DFT results

Q: What does r²SCAN give for Os dissolved in hexagonal vanadium nitride (VN) [P-6m2, No. 187] (element-rich limits at μi = μi(pure element) or where a vacancy formation energy reaches zero, other compounds neglected) (remark: this method missed its lab check; this route is in doubt)?
A: The equilibrium activation energy for diffusion by the N vacancy mechanism, relative to its most stable site (V-rich limit) is 7.65 eV and the equilibrium Ea for N-vacancy-assisted diffusion from the ground-state site, N-rich is 15.78 eV.